Q: What does r2SCAN+D3(BJ)-ATM give for Sn3Ge2Si7 (P3m1)?
A: The calculated largest energy gap near the Fermi level is 0.375 eV and the calculated gap between the highest occupied and lowest unoccupied levels is 0.375 eV.

Task: estimate the GGA-PBEsol result for Zr₄GeC₂S(11-20) surface (No. 187) (8.4 Å film).
Answer: γ_surf 2.29 J/m2

Q: What does GGA-PBEsol give for NiPt₄Fe₄ (No. 139)?
A: The aggregate shear-wave velocity V_S is 2.036 km s⁻¹ and the Debye temperature Θ_D from the average sound velocity is 289.8 K.

Task: estimate the GGA-PBEsol result for Ni₁₁YSi (No. 12).
Answer: D(E) averaged from about 0.4 eV below to about 0.4 eV above E_F 1.540 states/eV per atom, spin polarization around the Fermi energy -13.42 % and largest single-site spin moment (m_max) 0.186 μB